Computed values

CTa₂ (P-3m1), nitrogen interstitial migration, at the highest saddle for diffusion within the (001) plane, N next to 3 Ta; r2SCAN; d_min(N-Ta) 1.91 angstrom; distance from N to the nearest ideal Ta lattice site 1.73 angstrom; nitrogen hopping distance 1.86 angstrom